{"formula": "ScSb on α-Ga2O3(0001)", "xc": "r²SCAN with HSE06 band edges", "remark": "this method failed its lab check", "electron barrier [eV]": 0.04, "hole barrier [eV]": 4.58}
{"formula": "I4_1/amd YSi2(001) on top of Pnma Sb2Se3(100)", "xc": "r²SCAN+rVV10", "shortest distance across [Å]": 2.32, "interface dipole [eV]": -0.34}
{"formula": "Pm-3m CuAu3(110) contact to Pna2_1 CdP2(100)", "xc": "r²SCAN+rVV10 with HSE06 band edges", "remark": "this method failed a lab check: a barrier's change between two metals on one substrate", "electron barrier [eV]": 1.11, "hole barrier [eV]": 1.01}
{"formula": "F-43m AlSb(110) on top of P4_2/mnm TiO2(110)", "xc": "r²SCAN+rVV10", "work of separation [J/m²]": 0.54, "shortest distance across [Å]": 1.77, "interface dipole [eV]": -0.56}
{"formula": "crystalline NbAlN2–ZrO2 interface, with 7 interfacial O atoms per nm²", "xc": "r²SCAN with HSE06 band edges", "remark": "a learned potential made the glass; doubtful", "hole barrier [eV]": 3.252}
{"formula": "GaN channel with a Ga0.7Si0.3O1.65 dielectric", "xc": "r²SCAN with hybrid band edges", "remark": "a learned potential made the glass", "hole barrier [eV]": 1.378}
{"formula": "Ti2In5 on AlGaN2(10-10)", "xc": "r2SCAN", "interface energy [J/m²]": 0.82}
{"formula": "La-ended La2SiO5(010) (X1 oxyorthosilicate type)–Rh(001) interface", "xc": "r²SCAN+rVV10 with HSE06 band edges", "electron barrier [eV]": 2.91}
{"formula": "largely disordered TiZn–HfO2 interface, with 4.5 interfacial O atoms per nm²", "xc": "r2SCAN", "remark": "a learned potential made the glass", "work function of the parted electrode [eV]": 4.137}
{"formula": "P-4m2 InGaSb2(001) [zincblende (100)]/P-4m2 HgCdTe2(001) [zincblende (100)], coincidence cell 2", "xc": "r²SCAN+rVV10 with HSE06 band edges", "remark": "not checked against measurements", "valence offset (film less substrate) [eV]": 0.31, "conduction offset (film less substrate) [eV]": -0.01}
{"formula": "P42/nmc ZrO2(001) on R-3m BaNiF6(10-10)", "xc": "r²SCAN+rVV10", "work of separation [J/m²]": 0.60, "shortest distance across [Å]": 2.17, "interface dipole [eV]": 0.25}
{"formula": "ErH2 on CdSe(10-10)", "xc": "r2SCAN", "interface energy [J/m²]": -0.79}
{"formula": "P-3c1 Mg4Ta2O9(0001) on top of R-3 NiTiO3(0001)", "xc": "r²SCAN+rVV10", "work of separation [J/m²]": 2.98, "shortest distance across [Å]": 2.10, "interface dipole [eV]": -1.54}
{"formula": "TaC on AlN(10-10)", "xc": "r²SCAN with HSE06 band edges", "remark": "this method failed its lab check", "electron barrier [eV]": 2.52, "hole barrier [eV]": 3.08}
{"formula": "single-layer MoTe2 channel with a Hf0.8Si0.2O1.45N0.36 dielectric", "xc": "r2SCAN", "remark": "a learned potential made the glass; this method failed its lab check", "insulator density [g/cm³]": 7.670, "insulator's optical permittivity": 4.077}
{"formula": "InGaSb2 channel with an Y0.8Si0.2O1.6 dielectric", "xc": "r2SCAN", "remark": "a learned potential made the glass; this method failed its lab check", "insulator density [g/cm³]": 4.620, "insulator's optical permittivity": 3.504}
{"formula": "P4/nmm LaOCl(001) on top of Fm-3m Li2S(111)", "xc": "r²SCAN+rVV10", "work of separation [J/m²]": 0.23, "shortest distance across [Å]": 2.55, "interface dipole [eV]": -0.03}
{"formula": "interface of InP0.625As0.375 with Al0.25In0.75As on Al0.25In0.75As(001)", "xc": "HSE06 + spin-orbit coupling", "electron barrier from the first layer into the second [eV]": 0.043, "hole barrier from the first layer into the second [eV]": -0.102, "calculated first layer's gap [eV]": 0.910, "calculated second layer's gap [eV]": 0.851}
{"formula": "I4/mmm In(110) on F-43m BN(110)", "xc": "r²SCAN+rVV10 with HSE06 band edges", "remark": "this method failed a lab check: a barrier's change between two metals on one substrate", "electron barrier [eV]": 2.51, "hole barrier [eV]": 3.28}
{"formula": "interstitially incorporated F at the boundary between C49-TiSi2(131) and the Si(111) substrate", "case": "areal density 1.3 × 10¹⁴ cm⁻²", "xc": "r2SCAN", "remark": "another sort of site lies lower; a lone dopant may differ; an idealized interface; this method failed its lab check", "segregation energy (from the interior of Si) [eV]": -1.50, "segregation energy (from the interior of C49-TiSi2) [eV]": -3.67, "partition energy (inside C49-TiSi2 less inside Si) [eV]": 2.17, "shift of the electron barrier (doped less clean) [eV]": -0.13}
{"formula": "P6/mmm HfB2(10-11) on top of Imma Zn2SnO4(100) [spinel (110)]", "xc": "r²SCAN+rVV10", "shortest distance across [Å]": 1.96, "interface dipole [eV]": -1.27}
{"formula": "4H-SiC channel with a Zn0.9Hf0.1O1.1 dielectric", "xc": "dielectric-dependent PBE0", "remark": "a learned potential made the glass", "calculated insulator gap [eV]": 3.379}
{"formula": "Ti2Pd3 on 6H-SiC(000-1)", "xc": "r²SCAN with HSE06 band edges", "remark": "this method failed its lab check", "electron barrier [eV]": 1.25, "hole barrier [eV]": 1.66}
{"formula": "P-4m2 Ga2AsP(100) [zincblende (110)]/I-42d CuAlSe2(110)", "xc": "r²SCAN+rVV10 with HSE06 band edges", "remark": "not checked against measurements", "valence offset (film less substrate) [eV]": 0.50, "conduction offset (film less substrate) [eV]": -0.05}